Calculated properties

[PBEsol] Si: silicon with 3 Si and 1 H added, in charge state +1, structure b144ad: energy relative to the initial configuration = 0.02 eV